{"compound": "Al2HfN2", "space_group": "C2/m", "method": "rVV10", "atomic volume [A^3/atom]": 11.8}
{"compound": "MgVO₂", "space_group": "No. 12", "system": "under uniaxial strain of -1% in the [100] direction", "method": "mBJ", "largest on-site spin moment [μB]": 2.593}